Simulation summary

CSe2 (carbon diselenide) in #205 by HSE06 hybrid DFT → computed smallest direct gap 3.295 eV, hole mass (harmonic mean over directions) 1.128 m_e